Computed values

| Compound | Space group | System | Theory | Remark | Result |
|---|---|---|---|---|---|
| Ni0.875Cr0.125O | Fm-3m | random alloy | r2SCAN+U | - | volume 9.3 A^3/atom |
| Ca3Si2O7 (tricalcium disilicate) | No. 46 | (100) surface plane, top layer a half layer of Ca, then O, from the bulk band edges | DFT (r2SCAN) | - | electron affinity (EA) 1.30 eV |
| ZrTi3N4 | No. 221 | Cu at infinite dilution | DFT (r2SCAN) | it replaces Ti | enthalpy of solution at saturation 1.21 eV; solute misfit volume 0.8 Å³ per solute atom |
| HgInAsSe | No. 160 | vanadium at the indium position | r2SCAN+rVV10 with HSE06 band edges | - | unpaired electron count at charge 0 2 |